Sn₃CGe₂ [Cm, No. 8]
functional: SCAN
remark: doubtful: it includes the strain energy of another functional's geometry
formation energy: 0.5 eV per atom

InGaCdO₄ [R3m, No. 160]
functional: revPBE
remark: doubtful: it includes the strain energy of another functional's geometry
formation energy: -1.4 eV per atom

ordered Ta₀.₅Nb₀.₅P [Imm2, No. 44]
functional: rVV10
formation energy: -0.9 eV per atom

MoNiGe₄ [R3̄m, No. 166]
functional: WC
remark: doubtful: it includes the strain energy of another functional's geometry
formation energy: 0.0 eV per atom

Fe₃Ni₅ [Pmm2, No. 25]
functional: r2SCAN
remark: doubtful: it includes the strain energy of another functional's geometry
formation energy: 0.0 eV per atom

ordered BeCdSe₁.₅Te₀.₅ [Pmm2, No. 25]
functional: PBE
formation energy: -0.5 eV per atom

Ni₂PAsSe₆ [Cm, No. 8]
functional: PBE
remark: doubtful: it includes the strain energy of another functional's geometry
formation energy: -0.1 eV per atom

CdMnSSe [R3m]
functional: PET-OMat-S (machine-learned potential)
remark: not the ground state
formation energy: -0.5 eV per atom

Mo₆C₅ [C2/m, No. 12]
functional: r2SCAN
formation energy: 0.0 eV per atom

NaIF₂ [R3̄m, No. 166]
functional: SevenNet-0 (machine-learned potential)
formation energy: -1.7 eV per atom

HfZrCrN₃ [P3m1, No. 156]
functional: BLYP
remark: doubtful: it includes the strain energy of another functional's geometry
formation energy: -1.4 eV per atom

CaCu₂S₂ [I4/mmm, No. 139]
functional: PET-OMat-S (machine-learned potential)
formation energy: -0.8 eV per atom

WSnSe4 [P3m1]
functional: PET-OMat-S (machine-learned potential)
remark: doubtful: it includes the strain energy of another functional's geometry
formation energy: -0.2 eV per atom

Ga₃Al₃N₃As₂P [P31m, No. 157]
functional: r2SCAN
formation energy: -0.4 eV per atom

Au₂ZnSnS₄ [I4̄2m, No. 121]
functional: PBEsol
formation energy: -0.3 eV per atom

Al₂NP [R3m, No. 160]
functional: MS2
formation energy: -0.7 eV per atom